{"compound": "RbLiWO4", "space_group": "P63", "method": "G0W0+BSE", "binding energy of the first direct exciton [eV]": 2.536, "energy of the lowest optically active exciton [eV]": 5.095, "refractive index n at 589 nm with electron-hole interaction": 1.646}
{"compound": "La2Ti2HfZrPt4", "space_group": "C222", "method": "SevenNet-0 (machine-learned potential)", "remark": "doubtful: it relaxed to a cell whose proportions differ from the given one's by over 8%; without LO-TO splitting", "top zone-centre optical mode [cm-1]": 210}
{"compound": "strontium calcium titanium oxide (SrCaTi2O6)", "space_group": "I-42m", "method": "r2SCAN meta-GGA", "theoretical energy gap [eV]": 2.59}
{"compound": "Y5LiIn4 intermetallic", "space_group": "P4/mmm", "system": "+2.4% uniaxial strain along [100]", "method": "HSE06 hybrid DFT", "theoretical energy gap [eV]": 0.00}
{"compound": "Ge2SeTe", "system": "sheet, -1.5% uniaxial strain along a shortest lattice vector", "method": "DFT (PBEsol)", "remark": "doubtful", "electron affinity χ [eV]": 3.58}
{"compound": "lead lanthanum silver selenide (PbLaAgSe3)", "space_group": "P2_1/m", "method": "vdW-DF2", "remark": "doubtful: it includes the strain energy of another functional's geometry", "formation energy per atom [eV/atom]": -1.02}
{"compound": "HfTa2S2Se4", "space_group": "P3m1", "system": "+4.5% biaxial strain in the (0001) plane, other dimensions held", "method": "r²SCAN+D3(BJ)", "density of states within about 0.2 eV of the Fermi energy [states/eV per atom]": 0.644, "strain energy Es [meV/atom]": 57.31, "average of the two in-plane principal stresses (tension taken as positive) [GPa]": 8.317}
{"compound": "Cu2SiS2Te", "space_group": "Imm2", "method": "PET-OMAD-S (machine-learned potential)", "VRH shear modulus G [GPa]": 32.07, "VRH-averaged elastic modulus E [GPa]": 84.41, "Poisson's ratio from the Hill-averaged bulk and shear moduli": 0.316, "vL (polycrystal) [km/s]": 4.930, "transverse sound velocity vt of the polycrystalline aggregate [km/s]": 2.558, "Debye temperature derived from elastic moduli [K]": 316.2}
{"compound": "Mo2WPt6Cu3 intermetallic", "space_group": "Cmmm", "system": "+2% biaxial strain in the (001) plane, other dimensions held", "method": "PET-OMat-S (machine-learned potential)", "strain energy Es [meV/atom]": 16.15, "average of the two in-plane principal stresses (tension taken as positive) [GPa]": 8.339}
{"compound": "TiZn7 intermetallic", "space_group": "Fm-3m", "method": "HSE06 hybrid DFT", "formation energy per atom [eV/atom]": -0.06}
{"compound": "titanium molybdenum tin sulfide (TiMo2SnS8)", "space_group": "P2/m", "system": "at 4 GPa", "method": "DFT-LDA", "average volume per atom [A^3/atom]": 16.8}
{"compound": "hafnium zirconium chromium carbide (HfZr2CrC4)", "space_group": "C2/m", "method": "HSE06 hybrid DFT", "density of states within about 0.2 eV of the Fermi energy [states/eV per atom]": 0.185, "DOS spin polarization near EF [%]": 51.32, "maximum local spin moment [μB]": 2.460}
{"compound": "CrIn intermetallic", "space_group": "Fd-3m", "method": "DFT-LDA", "total magnetic moment per atom [Bohr magnetons per atom]": 0.00}
{"compound": "Ga6AsSb5", "space_group": "C222", "method": "evGW@r²SCAN", "theoretical energy gap [eV]": 0.91}
{"compound": "rubidium scandium fluoride (Rb3ScF6)", "space_group": "Fm-3m", "method": "HSE06 hybrid DFT", "absorption edge at α = 10 μm⁻¹ [eV]": 9.776, "R(589 nm) [%]": 2.809, "n(589 nm)": 1.403, "589 nm extinction coefficient": 0.000, "n(193 nm)": 1.479, "193 nm extinction coefficient": 0.000}
{"compound": "Zr6CSn", "space_group": "R-3", "method": "DFT (PBEsol)", "formation energy per atom [eV/atom]": -0.41}